Sc2TiO5 (space group Cmc21) by r2SCAN → maximum Pockels coefficient r_max 3.65 pm/V, maximum electro-optic figure of merit n³r 33.2 pm/V, highest n³r normalized by the relative permittivity in the field direction 1.54 pm/V
monoclinic C3H3CsN2O3S (space group P2_1/c) by r²SCAN and r²SCAN+rVV10 → static dielectric constant 4.5
orthorhombic Al2F2O8P2Sr (space group P2_12_12_1) by r2SCAN (remark: signs depend on the cell's orientation) → piezoelectric constant d14 -19.4 pC/N, piezoelectric constant d25 -0.7 pC/N, piezoelectric constant d36 0.2 pC/N
monoclinic F7HfY (space group P2_1), hole-type charge carriers by HSE06 + SOC (remark: The holes are so heavy that they may hop rather than move in bands, which the calculation assumes) → Seebeck coefficient at 900 K and a carrier concentration of 1e+18 cm⁻³ 847 μV/K, Seebeck coefficient at 900 K and a carrier concentration of 1e+19 cm⁻³ 649 μV/K, Seebeck coefficient at 900 K and a carrier concentration of 1e+20 cm⁻³ 451 μV/K, Seebeck coefficient at 900 K and a carrier concentration of 1e+21 cm⁻³ 255 μV/K
CrSnGeO6 (space group P42nm) by r²SCAN+U → formation energy per atom -1.93 eV atom⁻¹
monoclinic O3Tl4 (space group P2_1/m), hole-type charge carriers by HSE06 + SOC → Seebeck coefficient at 900 K and a carrier concentration of 1e+18 cm⁻³ 690 μV/K, Seebeck coefficient at 900 K and a carrier concentration of 1e+19 cm⁻³ 508 μV/K, Seebeck coefficient at 900 K and a carrier concentration of 1e+20 cm⁻³ 314 μV/K, Seebeck coefficient at 900 K and a carrier concentration of 1e+21 cm⁻³ 139 μV/K
Ag2GaBO4 (space group I-4), electrons by HSE06 + SOC → peak thermoelectric power factor per relaxation time at 300 K 2.4 ×10¹⁰ W/(m K² s), peak thermoelectric power factor per relaxation time at 600 K 6.7 ×10¹⁰ W/(m K² s), peak thermoelectric power factor per relaxation time at 900 K 12 ×10¹⁰ W/(m K² s)
Sr3SmRhO6 (space group R-3c) by r2SCAN → one-dimensional rms displacement of Sr atoms at 0 K 0.039 angstrom, one-dimensional rms displacement of Sm atoms at 0 K 0.030 angstrom, one-dimensional rms displacement of Rh atoms at 0 K 0.030 angstrom, one-dimensional rms displacement of O atoms at 0 K 0.057 angstrom
cubic Hf3O8Si (space group P-43m), n-type conduction by HSE06 + SOC → Seebeck coefficient at 300 K and a carrier concentration of 1e+18 cm⁻³ -650 μV/K, Seebeck coefficient at 300 K and a carrier concentration of 1e+19 cm⁻³ -452 μV/K, Seebeck coefficient at 300 K and a carrier concentration of 1e+20 cm⁻³ -257 μV/K, Seebeck coefficient at 300 K and a carrier concentration of 1e+21 cm⁻³ -96 μV/K
triclinic C2H7GdO8S (space group P-1) by r²SCAN+rVV10 → heat capacity per unit mass at constant volume and 298 K 0.684 J/g·K
monoclinic N2O3Ti3 (space group Cm), hole-type charge carriers by r²SCAN + SOC → Seebeck coefficient at 300 K and a carrier concentration of 1e+18 cm⁻³ 653 μV/K, Seebeck coefficient at 300 K and a carrier concentration of 1e+19 cm⁻³ 455 μV/K, Seebeck coefficient at 300 K and a carrier concentration of 1e+20 cm⁻³ 266 μV/K, Seebeck coefficient at 300 K and a carrier concentration of 1e+21 cm⁻³ 111 μV/K
FePd3Pt2 (space group Cmmm) by PBEsol → current-weighted electron mean free path at 300 K 21 nm, net majority-spin polarisation of the electric current 62 %
rhombohedral K4SbSe8Y3 (space group R-3m) by r²SCAN+rVV10 → root mean square atomic displacement (K, ∥ c, 298 K) 0.117 angstrom, √⟨u_⊥c²⟩ of K at 298 K 0.131 angstrom, root mean square atomic displacement (Y, ∥ c, 298 K) 0.103 angstrom, √⟨u_⊥c²⟩ of Y at 298 K 0.091 angstrom, root mean square atomic displacement (Sb, ∥ c, 298 K) 0.109 angstrom, √⟨u_⊥c²⟩ of Sb at 298 K 0.100 angstrom
tetragonal Ag2CuTaTe4 (space group P-42m), at 600 K by r²SCAN+rVV10 → median mean free path Λ of thermal energy carriers 53 nm, thermal-conductivity-weighted median phonon group velocity 1.3 km/s, thermal-conductivity-weighted median phonon lifetime 39 ps
Li2PbGeS4 (space group I-42m) by r2SCAN (remark: without LO-TO splitting) → highest-frequency Γ mode without LO–TO splitting 391 cm⁻¹
trigonal F6SrV2 (space group P-31m), at 300 K by r²SCAN+U → lattice thermal conductivity κL in the a direction 3.7 W m-1 K-1, b-direction phonon thermal conductivity kph 3.7 W m-1 K-1, c-axis phonon thermal conductivity kph 3.9 W m-1 K-1
orthorhombic CaMgO4Sn (space group Imma) by r2SCAN → phonon free energy Fph(50 K) 66 meV per atom, phonon free energy Fph(100 K) 64 meV per atom, phonon free energy Fph(200 K) 57 meV per atom, phonon free energy Fph(298 K) 42 meV per atom, phonon free energy Fph(600 K) -41 meV per atom, phonon free energy Fph(1000 K) -206 meV per atom
monoclinic Mg2NiO3 (space group C2/m), at 600 K by r²SCAN+U → phonon frequency below which 50% of the heat is carried 107 cm⁻¹, phonon frequency below which 90% of the heat is carried 344 cm⁻¹
orthorhombic KLiSe3Th (space group Cmcm), at 300 K by r²SCAN+rVV10 → median speed of the phonons responsible for heat conduction along the hardest heat-flow direction 1.0 km/s, median relaxation time of heat-carrying phonons along the lowest-κ direction 11 ps
trigonal Al2O7Rb2Sb2 (space group P-3m1), at 300 K by r2SCAN → lattice contribution to the thermal conductivity 3.0 W m-1 K-1, kL (no isotope scattering) 3.1 W m-1 K-1, polycrystalline lattice thermal conductivity (100 nm grain size) 2.4 W m-1 K-1, lattice thermal diffusivity (D_lat) 1.7 mm²/s, constant-volume heat capacity 1.75 MJ/(m³ K), heat-capacity-weighted anharmonic linewidth (% of frequency) 2.6
monoclinic CdCu2In2Se5 (space group Cm), n-type conduction by r²SCAN + SOC (remark: The undoped crystal's own electrons and holes change the coefficient by 10 μV/K or more up to 10¹⁸ per cm³ at 300 K, up to 10¹⁹ at 600 K and up to 10¹⁹ at 900 K, and the second set's often at heavier doping and lower temperature too. Those values hang on the gap, and on giving electrons and holes the same relaxation time. r2SCAN can close a real gap. HSE06 gives these bands a gap of 0.58 eV) → Seebeck coefficient at 900 K and a carrier concentration of 1e+18 cm⁻³ -58 μV/K, Seebeck coefficient at 900 K and a carrier concentration of 1e+19 cm⁻³ -74 μV/K
half-Heusler RhSbTi, n-type conduction by r²SCAN + SOC (remark: The undoped crystal's own electrons and holes change the coefficient by 10 μV/K or more up to 10¹⁹ per cm³ at 900 K, and the second set's often at heavier doping and lower temperature too. Those values hang on the gap, and on giving electrons and holes the same relaxation time) → Seebeck coefficient at 900 K and a carrier concentration of 1e+18 cm⁻³ -146 μV/K, Seebeck coefficient at 900 K and a carrier concentration of 1e+19 cm⁻³ -530 μV/K, Seebeck coefficient at 900 K and a carrier concentration of 1e+20 cm⁻³ -375 μV/K, Seebeck coefficient at 900 K and a carrier concentration of 1e+21 cm⁻³ -211 μV/K
Be2SnGeAs4 (space group I-4) by r2SCAN → frequency of the strongest Raman-active phonon 197 cm⁻¹, area percentage of the strongest Raman peak 23, absolute Raman scattering efficiency of the strongest line 8300 ×10⁻⁹ per cm per sr, Raman scattering efficiency dS/dΩ summed over all modes 35000 ×10⁻⁹ per cm per sr, average ion-clamped dielectric constant 11.37
orthorhombic N3WY (space group Pmc2_1) by r2SCAN (remark: signs depend on the cell's orientation) → piezoelectric constant d15 12.6 pC/N, piezoelectric constant d24 9.1 pC/N, piezoelectric constant d31 -5.2 pC/N, piezoelectric constant d32 -1.5 pC/N, piezoelectric constant d33 20.7 pC/N
rhombohedral TbTe2Tl (space group R-3m) by r²SCAN+rVV10 and r²SCAN → electron polaron coupling constant α 1.78, Eb (electron polaron) 28 meV, valence-band Fröhlich constant 0.825, polaron binding energy for holes 13 meV, effective mass of the hole polaron 0.23 mₑ, average longitudinal optical (LO) phonon energy 16 meV
Ag2CdSnTe4 (space group I-42m) by r²SCAN+rVV10 (remark: may be too low, without LO-TO splitting) → maximum phonon frequency 192 cm⁻¹
orthorhombic CsO4PPb (space group Pnma) by r2SCAN → strongest IR peak position 958 cm⁻¹, intensity of the strongest IR band 1215 km/mol, total intensity of the IR-active modes 4110 km/mol, maximum polar-mode LO frequency ωLO 1087 cm⁻¹
Sr2Mg2P3 (space group C2/m), holes by r²SCAN + SOC (remark: The undoped crystal's own electrons and holes change the coefficient by 10 μV/K or more up to 10¹⁹ per cm³ at 900 K, and the second set's often at heavier doping and lower temperature too. Those values hang on the gap, and on giving electrons and holes the same relaxation time. r2SCAN usually makes a gap too narrow. HSE06 gives these bands a gap of 1.10 eV) → Seebeck coefficient at 900 K and a carrier concentration of 1e+18 cm⁻³ 166 μV/K, Seebeck coefficient at 900 K and a carrier concentration of 1e+19 cm⁻³ 413 μV/K, Seebeck coefficient at 900 K and a carrier concentration of 1e+20 cm⁻³ 238 μV/K, Seebeck coefficient at 900 K and a carrier concentration of 1e+21 cm⁻³ 48 μV/K
orthorhombic BaO2 (space group Cmce), hole-type charge carriers by r²SCAN + SOC (remark: The holes are so heavy that they may hop rather than move in bands, which the calculation assumes) → Seebeck coefficient at 600 K and a carrier concentration of 1e+18 cm⁻³ 766 μV/K, Seebeck coefficient at 600 K and a carrier concentration of 1e+19 cm⁻³ 568 μV/K, Seebeck coefficient at 600 K and a carrier concentration of 1e+20 cm⁻³ 369 μV/K, Seebeck coefficient at 600 K and a carrier concentration of 1e+21 cm⁻³ 171 μV/K
monoclinic N3PSi (space group P2_1), at 300 K by r2SCAN → a-axis κph within one 100 nm crystallite 33 W m-1 K-1, grain-interior phonon thermal conductivity parallel to b at 100 nm grain size 35 W m-1 K-1, c-axis κph within one 100 nm crystallite 39 W m-1 K-1
rhombohedral BRbS2 (space group R-3c) by r²SCAN and r²SCAN+rVV10 → static dielectric constant 5.7
MgZn2O3 (space group Imm2) by r2SCAN → elastic stiffness constant C44 71.9 GPa, elastic stiffness constant C55 72.4 GPa, elastic stiffness constant C66 21.1 GPa